Q: What does PBE0@PBE give for monoclinic Mg2SnO2Se2 [Cm]?
A: The calculated energy gap is 1.83 eV.

Q: What does PBE give for Hg3SnS4 [Cmmm]?
A: The E_form is -0.12 eV per atom.